Computed values

According to r²SCAN on HSE06 geometries, the Al-Si pair (Al_Hf–Si_Hf) in polar orthorhombic hafnium(IV) oxide (No. 29) (charge 0, spin 1/2, about C1 symmetry, nucleus: Si with 4 O at 1.64 to 1.67 Å, part of the defect, 2.82 Å from the atom with the most spin) (remark: a lower, rearranged state exists; the electron may be partly the host's own) has a Voronoi spin population of the atom of -0.004 electrons. At the DD-PBE0 on HSE06 geometries level, interstitial Rh in 4H-carborundum (4H polytype, charge 0, spin 1/2, about C1 symmetry, nucleus: Rh with 4 C at 1.96 to 2.21 Å and 6 Si at 2.14 to 2.57 Å, part of the defect, 1.96 Å from the atom with the most spin) shows a Voronoi spin population of the atom of 0.248 electrons. At the HSE level, substitutional Cr on the Si site in sinoite (disilicon dinitride oxide) (charge 0, spin 1, about C1 symmetry, nucleus: Si with 1 O at 1.62 Å and 3 N at 1.71 to 1.73 Å, 3.14 Å from the atom with the most spin) shows a Voronoi spin population of the atom of 0.008 electrons, a Ns↑ − Ns↓ in the atom's PAW sphere of 0.002 electrons, a p-orbital spin population in the atom's PAW sphere of 0.004 electrons and an atomic d spin population ρd (PAW sphere) of 0.002 electrons. At the DD-PBE0 on HSE06 geometries level, the As-Fe pair (As_N–Fe_Ga) in GaN (gallium mononitride) (charge +1, spin 2, about C3v symmetry, nucleus: Ga with 4 N at 1.92 to 1.98 Å, 2.85 Å from the atom with the most spin, mean of 3 alike) (remark: may be spin-contaminated) shows a Voronoi spin population of the atom of 0.003 electrons.